DFT results

compound	case	theory	⁶⁹Ga quadrupole coupling constant [MHz]	atomic spin population (Voronoi partitioning) [electrons]
GaN	Fe–Be defect pair (Fe_Ga–Be_i), charge +2, spin 5/2, about Cs symmetry, nucleus: Ga with 4 N at 1.94 to 1.96 Å, 3.22 Å from the atom with the most spin, mean of 2 alike	r2SCAN on HSE06 geometries	5.21	0.010